1. CsTlSiS3 [C2/m]: G0W0@r²SCAN (with r²SCAN's spin-orbit coupling added) smallest direct bandgap in single-shot GW (G₀W₀) with spin–orbit effects 4.43 eV, calculated E$_{g}$,dir − E$_{g}$ (G0W0+SOC) 0.15 eV